Simulation summary

Formula, Symmetry, System, Method, Substitution energy E_sub [eV]
tricobalt tetraselenide (Co3Se4), "I4_1/amd, #141", "substitutional P on the Se site, 1 in 16", MACE-MPA-0 (machine-learned potential), 0.05